DFT results

W5Mo (P4/mmm), V substituting for W (site 3 of 3), 1 in 20 by DFT-HSE06 (remark: doubtful: it includes the strain energy of another functional's geometry) => energy of substitution -0.53 eV